First-principles data

Q: What does DFT (r2SCAN) give for Ta4Ru5Rh [#12]?
A: The shear modulus is 118 GPa and the Young's modulus is 309 GPa.

Q: What does r2SCANh give for Cu24As7PoS31Cl [#8]?
A: The calculated band gap is 0.8 eV.

Q: What does DFT (r2SCAN) give for CdGa2SiAs4 [I-42m]?
A: The volume is 23 Å³ per atom.

Q: What does r2SCAN+rVV10 give for Ba2NdN2 [P-3m1]?
A: The density is 5.66 g/cm³, the energy above competing phases is 38 meV/atom and the states at Fermi level is 0.40 per eV per atom.

Q: What does DFT (r2SCAN) give for BiCoO3 [#161]?
A: The formation energy is -1.2 eV per atom.

Q: What does r2SCAN+rVV10 give for a helium interstitial (He_i) in Nb3S4 [#176]?
A: The binding energy of one added He atom is 0.03 eV, the volume that one added He atom takes up is -0.1 Å³ and the change of the cell's net moment with one He atom added is 0.00 μB.

Q: What does r2SCAN+rVV10 give for the LiPdIn2 (210) surface [#225]?
A: The surface energy is 1.0 J/m².

Q: What does hybrid DFT (HSE06) give for CdZnSi2N4 [#7]?
A: The calculated band gap is 3.6 eV.

Q: What does r2SCAN+rVV10 give for Na2Sr5Ca4Sn3O4 [#65]?
A: The shear modulus is 40 GPa and the Young's modulus is 94 GPa.

Q: What does a hybrid's calculation of iron's light (HSE06 ΔSCF on r2SCAN+U's structure) give for tetragonal Sr2MgWO6 (ion: Fe3+, site: Mg)?
A: The energy of Fe³⁺'s emission is 1.15 eV.

Task: estimate the DFT (r2SCAN) result for the Hf8O15 (111) surface [#1].
Answer: surface energy 1.4 J/m²

Task: estimate the DFT (r2SCAN) result for SrMgSiO4 [Pnma].
Answer: formation energy -3.2 eV per atom

Task: estimate the DFT (r2SCAN) result for the (100) surface of PrNiRhAs2 [P4/nmm].
Answer: surface energy 1.1 J/m²

Task: estimate the r2SCAN+D4 result for Al(TeO3)(OH) [P21/m].
Answer: bulk modulus 54 GPa

Task: estimate the an optimally tuned hybrid (PBE-based, with a spin-orbit correction) result for Sc2HfPt3SnSb2 [#119].
Answer: calculated excess of the least direct gap over the band gap, by the optimally tuned hybrid 0.04 eV

Q: What does DFT (r2SCAN) give for the Mg4ZrN4 (010) surface [#2]?
A: The surface energy is 1.5 J/m².